We ran SCAN+rVV10 on strontium hafnium silicide (SrHf29Si18) in Cm, monoclinic and found that its DOS within ~0.4 eV of E_F is 0.469 states/eV per atom. We ran r²SCAN on the Pd-Co-Ni compound Pd2Co8Ni in C2/m, monoclinic and found that its DOS within ~0.4 eV of E_F is 0.815 states/eV per atom, its degree of spin polarisation around E_F is -68.22 % and its largest single-site spin moment (m_max) is 2.061 μ_B. When the point defect Mn_Ta in D022 tantalum trialuminide in I4/mmm, tetragonal (20% Mn) is calculated with HSEsol, the DOS within ~0.4 eV of E_F is 0.144 states/eV per atom, the degree of spin polarisation around E_F is -23.87 %, the total spin magnetic moment of the cell is 2.647 μ_B and the largest single-site spin moment (m_max) is 3.527 μ_B. We ran MS-B86bl on ordered Ti5Ge1.5Si1.5 in Amm2, orthorhombic and found that its DOS within ~0.4 eV of E_F is 0.661 states/eV per atom.